## amorphous InGaZnO₄ quenched at 3 K/ps, O atom (bonded to 2 In and 1 Ga; 3.78 Å from the defect) at interstitial H (charge -1; as H on metal; nearest metals Ga at 1.7 Å, Zn at 1.8 Å, Ga at 2.5 Å, In at 2.9 Å and In at 3.2 Å)
r2SCAN meta-GGA results
remark: not checked against measurements; a learned potential made the glass; usually not the lowest form at this charge; without the cell's charged background, about 0.2 eV higher per unit of positive charge; with the core hole its sign may differ
initial-state O 1s binding energy relative to the average for oxygen in the defect-free film: -0.07 eV
ΔE_B(O 1s, initial state) with respect to the same site in the defect-free cell: -0.26 eV